Simulation summary

r²SCAN gives VMo₃Ga₂C₂ (P3m1, no. 156) a unscreened plasma energy of free electrons of 4.50 eV, a least unscreened plasma energy over polarisations of 2.17 eV, a lowest plasmon of 22.35 eV, a sunlight absorbed by an opaque piece of 44 %, a daylight through a 10 nm film of 27 % and a width of hyperbolic range of 0.00 eV.

r²SCAN predicts that Ti₆Fe₇Al₁₆ (Fm3̄m, no. 225) has a plasma frequency of 2.04 eV, a rms Fermi velocity of 2.22 ×10⁵ m/s, a resistivity times mean free path of 28.5 ×10⁻¹⁶ Ω m² and a spin polarisation of current of 17 %.

r²SCAN+rVV10 gives ordered GaSe₀.₅S₀.₅ (P3̄m1, no. 164) a nearest neighbours (Ga–S) of 2.35 Å and a nearest neighbours (Ga–Se) of 2.43 Å.

r²SCAN predicts that HoRuB₂ (Pnma, no. 62) (remark: metallic, and in good metals electrons carry most of the heat) has a bulk over shear modulus of 1.67, a longitudinal sound speed of 6.04 km/s, a transverse sound speed of 3.48 km/s, a mean sound speed of 3.87 km/s, a Debye temperature of 500 K and a minimum lattice thermal conductivity of 1.4 W/(m K).

r²SCAN+rVV10 predicts that C5H7N2O3PZn (P21/c) has an electron mass within layers of 3.1 m_e, an electron density of states mass of 5.0 m_e, an effective density of conduction states at 300 K of 2.8e+20 per cm³, a distance to the next conduction band of 0.03 eV, a hole mass of 5.2 m_e and a hole mass within layers of 6.1 m_e.

r²SCAN predicts that Ba₂AgZn₃ (Fmmm, no. 69) has a volume of 28.6 Å³ per atom.

r²SCAN predicts that tetragonal Zn₃P₂ has an electron density of states mass of 0.20 m_e, an effective density of conduction states at 300 K of 2.3e+18 per cm³, a distance to the next conduction band of 0.05 eV, a hole mass of 0.43 m_e, a hole density of states mass of 1.4 m_e and an effective density of valence states at 300 K of 4.1e+19 per cm³.

r²SCAN gives Ba2Pd5Ge4 (Cmce) an interband ε2 (0.5 eV) of 51, an interband ε2 (0.75 eV) of 31, an interband ε2 (1 eV) of 22, an interband ε2 (1.25 eV) of 20, an interband ε2 (1.5 eV) of 20 and an interband ε2 (2 eV) of 13.